Calculated properties

Formula & Space group & System & Theory & (+/0) level relative to the valence band maximum [eV] & (+/0) level's depth below the conduction band minimum [eV] & (0/-) level relative to the valence band maximum [eV] & (0/-) level's depth below the conduction band minimum [eV] \\
\hline
Cd2GeSiP4 & I-4 & O on P's site & r2SCAN with HSE06 band edges & 0.82 & 1.26 & 0.94 & 1.14 \\